{"formula": "gallium(III) nitride", "case": "Ga-site Pt, orientation-averaged, defect charge -1, spin moment 2 μB, neglecting scattering by free electrons and holes", "xc": "PBEsol (partly with r²SCAN force constants) + T-matrix and Boltzmann transport", "remark": "the same calculation in r2SCAN missed its lab check on dopants that give free carriers; the defect's scattering is probably a little low; leaves out scattering by the defect's spin or reorientation", "300 K lattice thermal conductivity at a defect density of 1E17 cm-3 [W/mK]": 221, "lattice thermal conductivity at room temperature for a defect concentration of 1 × 10¹⁸ cm⁻³ [W/mK]": 203, "κ_lat(300 K) at a defect concentration of 1×10¹⁹ cm⁻³ [W/mK]": 150, "300 K lattice thermal conductivity at a defect density of 1E20 cm-3 [W/mK]": 59.5}
{"formula": "In-site P near the Al2O3/InP(001) interface with indium-terminated InP", "case": "3.0 Å deep in InP, measured from interface 1 (upper cation-terminated (001) face of InP against Al2O3), 4 P neighbours", "xc": "HSE06", "remark": "one site in one model; shallow levels aren't counted; includes a wider rearrangement of the stack", "energetically favoured charge state with EF at the top of the InP valence band [e]": 2, "thermodynamically stable charge state at EF = E_CBM in InP [e]": 0.00}